Computed values

compound & case & functional & remark & net Ni gain per ALD cycle at a substrate temperature of 100 °C [atoms/nm²] & net Ni gain per ALD cycle at a substrate temperature of 200 °C [atoms/nm²] \\
\hline
thermal ALD of Ni on Ni(111) from Ni(CO)4, then O2 & doses: 10 Pa for 2 s then 100 Pa for 10 s, with 5 s purges & a mean-field microkinetic model on rev-vdW-DF2 (worse than guessing on published processes) & this model missed its lab check; the growth of metal is probably false, as such processes give oxides; may miss an oxide, with no Hubbard U; the model has no sink for the precursor's carbon, so any that stays limits growth; saturation is unsure, as dense layers rebuild the surface; unlimited, CVD-like growth from an endless supply of gas & 7.4 & 2200 \\